BN (F-43m), Mg on B's site next to Si on B's site, charge 0, atom: Mg with 4 N at 1.80 to 1.85 Å, part of the defect; HSE06 ΔSCF on r2SCAN geometries (remark: such values missed their lab check, which had only other elements; the frozen core may make Mg's shifts 10 to 20% too large); Mg 2p core-level shift with respect to Mg_B in the -1 charge state: 0.84 eV
magnesium oxide, (B_Mg + N_O) complex, charge 0, atom: Mg with 5 O at 2.02 to 2.17 Å, 1 N at 2.12 Å and 1 B at 2.35 Å, 2.1 Å from the defect; r2SCAN ΔSCF (remark: such values missed their lab check, which had only other elements; the frozen core may make Mg's shifts 10 to 20% too large); Mg 2p XPS chemical shift relative to the defect-free host: -0.07 eV; initial-state Mg 2p binding-energy shift with respect to the pristine crystal: 0.03 eV; screening contribution to the Mg 2p binding-energy shift with respect to the pristine crystal: -0.10 eV